| Compound | Symmetry | Case | Method | Remark | Result |
|---|---|---|---|---|---|
| OH-terminated α-Al<sub>2</sub>O<sub>3</sub>(0001) with 15.3 bridging OH nm⁻² | - | band of the O-H stretch of weakly hydrogen-bonded OH bonded to two Al (3 modes per cell) at the reacting site after the step O-H* + MoCl5 → O-MoCl4* + HCl, slab model with a cell area of 1.4 nm² | r2SCAN+rVV10 | not checked against measurements; the product may have lower forms | IR band intensity per simulation cell (electric field along the surface normal) 270 km/mol |
| the gas-phase dissociation TiF4⁺ → TiF3 + F⁺ | - | - | ωB97M-V//ωB97X-D3(BJ) | not checked against measurements | fragmentation energy at 0 K 8.62 eV |
| In-Ga-Zn oxide (amorphous, 1:3:6 metal atomic ratio) | - | O atom (bonded to 1 Ga and 3 Zn; 2.85 Å from the defect) at interstitial H (charge -1; as a hydroxyl; nearest metals Zn at 2.5 Å, Ga at 2.5 Å, In at 2.6 Å, Zn at 2.6 Å and Zn at 2.9 Å) | HSE06 on r2SCAN geometries | such values missed their lab check; a learned potential made the glass; metals trap two of the electrons, and in HSE06 such forms are almost never as stable as charge +1; includes a lasting rearrangement of the glass | ¹⁷O quadrupole coupling constant (C_Q) -3.00 MHz |
| interstitial H in amorphous In-Ga-Zn oxide (In:Ga:Zn = 1:2:1) | - | mean over sites, Fermi level at the conduction band minimum, against ½H2 | HISS | a learned potential made the glass; not checked against measurements; some of its traps are shallow in r2SCAN, and may ionise in a larger cell | energy of formation for charge state -1 0.22 eV |
| conversion of AlH(N(CH<sub>3</sub>)<sub>3</sub>) adsorbed on Ir(111) into surface-bound Al(N(CH<sub>3</sub>)<sub>3</sub>) and one hydrogen adatom | - | - | RPBE//rev-vdW-DF2 | this method puts whole depositions too far uphill; a bond is so stretched that an adsorbate may be little more than its pieces | reaction energy with each species adsorbed separately -0.01 eV |
| β-Si<sub>3</sub>N<sub>4</sub>(0001) with 6.0 OH/nm² and 6.0 NH/nm² | - | reaction C4H12NOSi* + H* → C4H13NOSi at a full inhibitor layer of bis(dimethylamino)dimethylsilane (bound by SiMe2(NMe2)2 + H* → SiC4H12N* + C2H7N; 2.0 per nm²), 1.50 nm² periodic slab model | transition-state theory on ωB97M-V//r2SCAN+rVV10 | r2SCAN+rVV10 missed its lab check on layers' densities and losses; the products lie above the transition state; the slab has a lower form | activation energy of the forward reaction from the local Arrhenius slope at 250 °C 2.72 eV; log10 of the forward rate constant in s⁻¹ at 250 °C -15.0 |
| a free-standing (111) film of 5 cation layers cut from polar orthorhombic (Pca21) HfO2 | - | polar axis c, at -3% biaxial strain, bare, faces named by its polarization as cut | r2SCAN+rVV10 | not checked against measurements; the film left that phase as it relaxed, and what it became depends on the search | ⟨M–O⟩ bond length of 3-coordinated O at the negative polar (P⁻) termination 2.18 Å; average net Bader charge of O with 3 cation neighbors at the P− surface -1.34 e; ⟨M–O⟩ bond length of 4-coordinated O at the negative polar (P⁻) termination 2.17 Å; average net Bader charge of O with 4 cation neighbors at the P− surface -1.34 e |
| HfF<sub>4</sub>(100) plus one HfF<sub>4</sub> unit | - | reaction Hf* + 4 F* + HI(g) → HfF3I(g) + HF(g) at the added Hf atom (originally bonded to 6 F), in-plane supercell area: 1.52 nm2 | RPBE//r2SCAN+rVV10 | r2SCAN+rVV10 missed its lab check on which materials etch | overall ΔE per removed atom 0.22 eV |
| amorphous InGaZnO4 of low density (5.53 g/cm³) | - | O atom (bonded to 1 Ga and 2 Zn; 3.95 Å from the defect) at an O vacancy (charge +2; the missing O was bonded to 2 In and 1 Ga; nearest metals In at 2.2 Å, Ga at 2.3 Å, In at 2.4 Å, In at 3.3 Å and Ga at 3.6 Å) | DFT (r2SCAN) | not checked against measurements; a learned potential made the glass; without the cell's charged background, about 0.2 eV higher per unit of positive charge; with the core hole its sign may differ | ΔE<sub>B</sub>(O 1s, initial state) with respect to the pristine-film O average -0.17 eV; O 1s binding energy shift in the initial-state approximation, relative to the same atom without the defect -0.05 eV |
| cristobalite-like germanium diselenide | I-42d | Zn<sub>Ge</sub> | hybrid DFT (HSE06) | a further charge may be stable | q<sub>max</sub> (stable charge states) 0.00 e; q<sub>min</sub> (lowest stable charge state) -2 e |
| cubic vanadium | Im-3m | bound vacancy–nitrogen pair, nitrogen uptake from gaseous N<sub>2</sub> at a site bordered by 5 V, counting the cost of creating the vacancy | r2SCAN+rVV10 on rescaled r2SCAN geometries | not checked against measurements; run without spin, though r2SCAN would give the crystal moments; a site further from the vacancy may bind it more | dissolution energy neglecting zero-point vibrations -0.57 eV; impurity solution energy after r2SCAN zero-point correction -0.55 eV |
| the gas-phase reaction W(SiMe3)Cl5 → WCl5 + SiMe3 | - | - | a collision-limit estimate on PBE0-D3(BJ) | not checked against measurements; spin-orbit coupling is treated only roughly | log10(k∞,max/s⁻¹) at 200 °C 4.2; log10(k∞,max/s⁻¹) at 300 °C 6.8; log10(k∞,max/s⁻¹) at 400 °C 8.5 |
| WOF3 | P212121 | - | optB88-vdW//rev-vdW-DF2 | not checked against measurements; open d shells are described poorly without a U | formation enthalpy at 298 K in the harmonic approximation, referenced to solid W, O<sub>2</sub> gas at 1 bar and F<sub>2</sub> gas at 1 bar -2.607 eV atom⁻¹ |
| the reaction CHCO* → CHC* + O* on Ru(0001) precovered with 11.8 O per nm² | - | 1.02 nm² cell | optB88-vdW//rev-vdW-DF2 | the same calculation in rev-vdW-DF2 missed its lab check on clean surfaces' barriers | E<sub>a</sub>,rev (from separately adsorbed products) 1.74 eV; ΔE<sub>TS</sub> relative to the clean surface (gas-phase reference for both) 2.62 eV |
| gas-phase ion-pair formation e⁻ + HfCp(NMe2) → Hf(NMe2)⁺ + Cp⁻ + e⁻ | - | - | PBE0-D3(BJ)//ωB97X-D3(BJ) | not checked against measurements | thermochemical reaction threshold ΔE(0 K) 8.33 eV |
| chlorine substituting for oxygen in amorphous indium zinc oxide with In:Zn = 1:3 | - | averaged across sites | HSE06 (relaxed in HSE06) | a learned potential made the glass; not checked against measurements; some sites trap no further electrons; some of its traps are shallow in r2SCAN, and may ionise in a larger cell | (1+/1-) defect level below the bottom of the conduction band -1.27 eV |